First-principles data

YPtSb (F-43m), type: PbFCl by the relaxation of a second structure type (PBEsol) => change of volume to the PbFCl-type form -5.8 %, calculated change of the functional's gap to the PbFCl-type form -0.35 eV